Computed values

According to HSE06 on r²SCAN geometries, an O atom (bonded to 1 In, 1 Ga and 1 Zn; 3.79 Å from the defect) at an O vacancy holding one H (charge -1; as H on metal; the missing O was bonded to 1 In, 1 Ga and 1 Zn; nearest metals Ga at 1.8 Å, Zn at 2.1 Å, In at 2.3 Å, Zn at 2.9 Å and Zn at 3.2 Å) in low-density a-InGaZnO$_{4}$ model with ρ = 5.24 g·cm⁻³ (remark: such values missed their lab check; a learned potential made the glass; it may ionize in a larger cell; metals trap two of the electrons, and in HSE06 such forms are almost never as stable as charge +1) has a quadrupole coupling C_Q of ¹⁷O of -3.40 MHz.